Crystal & Symmetry & System & Functional & Remark & Calculated band gap [eV] \\
\hline
La₄Ni₆Au₂SiGe₇ & I-42m & +2% biaxial strain parallel to (001) & r2SCAN & - & 0.00 \\
yttrium indium gallium antimonide Y₂InGa₂Sb₅ & I4mm & - & HSE06 & - & 0.00 \\
intermetallic Rh₇Ni₂ & P-31m & - & r2SCAN+rVV10 & - & 0.00 \\
ordered SnS₁.₅Se₀.₅ & P-1 & - & HSE06@PBE & - & 1.81 \\
Hf5W2 & R-3m & - & AM05 & - & 0.00 \\
sodium silver gallium telluride NaAgGa₂Te₄ & I-42m & - & PBEsol & doubtful: the gap is so narrow that the bands may be crossed or inverted & 0.09 \\
MgCd2O3 & P3m1 & - & PBEsol & - & 0.00 \\
Ce₂Li₂O₂TeS & Imma & - & HSE06 & - & 2.35 \\